Calculated properties

At the r2SCAN level, hcp iridium (remark: without LO-TO splitting) shows a highest-frequency Γ mode without LO–TO splitting of 199 cm⁻¹.
According to r2SCAN, Ge2Sb2S5 [Cm] (+1% biaxial strain in the (001) plane) has a longest S bond length in the first coordination shell of 3.337 Å and an ε_⊥ (normal to the (001) plane) of -0.263 %.
According to WC, Pb2Cd2SnTe5 [R3m] ((0001) plane strained biaxially by +0.75%) has a computed E_g of 0.00 eV.
According to SevenNet-l3i5 (machine-learned potential), stannite-type copper cadmium tin selenide has a ΔH_f of -0.38 eV/atom.